Calculated properties

hydroxylated monoclinic HfO2(-111), with 2.3 terminal OH and 2.3 bridging OH per nm², surface Hf atom (bonded to 6 O, and to N of the adsorbate; 1.8 Å below the adsorbate-free surface's top heavy atom) beside intact adsorbed HNMe2, coverage 0.76 per nm² by r²SCAN ΔSCF on r²SCAN+rVV10 geometries (remark: its lab check passed, but had no case like this; less sure for a transition metal in a compound) → core-level Hf 4f7/2 binding-energy shift (relative to the substrate's own line) 0.13 eV, initial-state part of the Hf 4f7/2 shift (relative to the substrate's own line) 0.10 eV, final-state (screening) part of the Hf 4f7/2 shift (relative to the substrate's own line) 0.03 eV
α-cristobalite SiO2(101) surface with 4.9 single silanol groups per nm², Hf atom (in H2HfI2N; bonded to N and 2 I, and to 2 O of the surface) of the adsorbed product of the step O-HfI3* + NH3 → O-HfI2(NH2)* + HI (earlier: HfI4 binds at O-H and loses I as HI), coverage 0.61 × 10¹⁴ cm⁻² by r²SCAN ΔSCF on r²SCAN+rVV10 geometries (remark: not checked against measurements; the product may have lower forms; less sure for a transition metal in a compound) → core-level Hf 4f7/2 binding-energy shift (relative to Hf bonded to 4 I in gaseous HfI4) -0.58 eV, initial-state part of the Hf 4f7/2 shift (relative to Hf bonded to 4 I in gaseous HfI4) -0.55 eV, final-state (screening) part of the Hf 4f7/2 shift (relative to Hf bonded to 4 I in gaseous HfI4) -0.03 eV